DFT results

Compound  Space group  Case  Functional  Result
Nb$_{8}$Ir (100)  I4/mmm  4.8 Å thick  DFT-r2SCAN  density of states N(E) averaged over approximately E$_{F}$ ± 0.2 eV 1.010 states/eV per atom
AgCuSb (001)  I4/mmm  12.6 Å thick  BEEF-vdW  density of states N(E) averaged over approximately E$_{F}$ ± 0.2 eV 0.391 states/eV per atom
InGaPSb  P3m1  -  DFT-PBEsol  density of states N(E) averaged over approximately E$_{F}$ ± 0.2 eV 0.168 states/eV per atom; average Fermi velocity 3.427 10⁵ m/s
IrRh$_{3}$  Pmmm  -  SOGGA  density of states N(E) averaged over approximately E$_{F}$ ± 0.2 eV 1.220 states/eV per atom; average Fermi velocity 4.332 10⁵ m/s
L12 ScRh$_{3}$ (311)  -  4.7 Å thick  DFT-PBEsol  density of states N(E) averaged over approximately E$_{F}$ ± 0.2 eV 1.652 states/eV per atom
ScAlGe  P4/nmm  (100) surface, 3.9 Å film  DFT (LDA)  density of states N(E) averaged over approximately E$_{F}$ ± 0.2 eV 0.840 states/eV per atom
ScPtGe  Pnma  (001) surface, 3.7 Å film  r2SCAN+SOC  density of states N(E) averaged over approximately E$_{F}$ ± 0.2 eV 0.603 states/eV per atom
MoPd$_{3}$ (100)  I4/mmm  3.8 Å thick  DFT (LDA)  density of states N(E) averaged over approximately E$_{F}$ ± 0.2 eV 1.280 states/eV per atom
Sc3Ga  Pm-3m  -  DFT-r2SCAN  density of states N(E) averaged over approximately E$_{F}$ ± 0.2 eV 1.669 states/eV per atom; average Fermi velocity 2.003 10⁵ m/s
TiNbMnRu  F-43m  -  DFT-r2SCAN  density of states N(E) averaged over approximately E$_{F}$ ± 0.2 eV 0.295 states/eV per atom; average Fermi velocity 4.574 10⁵ m/s
MgZr$_{3}$Rh$_{4}$ (11-20)  R-3m  9.1 Å thick  DFT-r2SCAN  density of states N(E) averaged over approximately E$_{F}$ ± 0.2 eV 0.563 states/eV per atom
Ir$_{8}$Cu (100)  I4/mmm  8.1 Å thick  DFT-PBEsol  density of states N(E) averaged over approximately E$_{F}$ ± 0.2 eV 1.294 states/eV per atom
TaCuZn$_{2}$ (110)  P4mm  5.9 Å thick  mBEEF  density of states N(E) averaged over approximately E$_{F}$ ± 0.2 eV 0.430 states/eV per atom
CoSn$_{4}$ (110)  Ccce  5.4 Å thick  DFT (LDA)  density of states N(E) averaged over approximately E$_{F}$ ± 0.2 eV 0.674 states/eV per atom
Pt$_{8}$Pd (110)  I4/mmm  5.9 Å thick  DFT-HSE06  density of states N(E) averaged over approximately E$_{F}$ ± 0.2 eV 0.921 states/eV per atom
Ti$_{4}$AlC$_{2}$S (11-20)  P-6m2  7.8 Å thick  GAM  density of states N(E) averaged over approximately E$_{F}$ ± 0.2 eV 0.611 states/eV per atom